First-principles data

RPBE gives a 2-atom Fe cluster on Ru(0001), with a quarter layer of O in hcp hollows (2×2) (lowest form found, including any reaction with the surface) (remark: the same calculation in r2SCAN+rVV10 missed its lab check; it reacts with the surface, and a lower structure may well be missing) an Eb/n relative to isolated adatoms (positive = attractive) of 0.91 eV, an excess energy per atom relative to the bulk metal of 0.40 eV and an average binding energy per atom of the supported cluster, free-atom reference (positive = bound) of 3.87 eV.

PBE0-D3(BJ)/SMD//B3LYP-D4 gives the aqueous cleavage of the Hf-N bond of Hf(NH2)3-NHHf(NH2)3 (a cluster model of a nitrogen-rich nitride of Hf) by F⁻ (3 further explicit waters, etchant at 1 mol/L, a path on which the metal first binds the new group) (remark: this method missed its lab check; the change with temperature is unreliable; another path, with a much lower barrier, may be taken instead; the metal has fewer neighbors than in many solids, so may react far more easily than its film; the metal may hold too few waters; ωB97M-V's barriers on metals are below measured ones; forms with a further bridge, which can be much lower, were left out) a log10 k (Eyring, per bond, k in s⁻¹, 80 °C, 1 M etchant) of 5.4.

HSE06 predicts that a silicon vacancy (V_Si) near the interface of SiO2 with (110)-oriented Si0.75Ge0.25 coherently strained to silicon (distance into Si0.75Ge0.25 from interface 1: 2.9 Å, first coordination shell of 2 Ge and 2 Si) (remark: one site in one model; one charge is only metastable; includes a wider rearrangement of the stack; its rebonding leaves an atom further out short of a bond; not converged with the cell's size; this method missed its lab check) has a (+1/0) charge transition level above the VBM of Si0.75Ge0.25 of -0.21 eV, a CTL (+1/0) depth below the Si0.75Ge0.25 CBM of 1.10 eV, a (+1/0) charge transition level above the a-SiO2 VBM of 3.61 eV and an energy from the +1/0 transition level up to the amorphous SiO2 CBM of 3.87 eV.

HSE06 predicts that Zn substituting for Hf near the a-HfO2/a-In3GaZn2O8 interface (interface 1, depth 2.0 Å into a-HfO2, 8 oxygen neighbors) (remark: one site in one model; a metastable level; includes a wider rearrangement of the stack; not converged with the cell's size; this method missed its lab check) has a (-1/-2) charge transition level above the a-In3GaZn2O8 VBM of 1.31 eV, an energy from the -1/-2 transition level up to the amorphous In3GaZn2O8 CBM of 0.95 eV, a (-1/-2) charge transition level above the a-HfO2 VBM of 1.75 eV and an energy from the -1/-2 transition level up to the amorphous HfO2 CBM of 3.81 eV.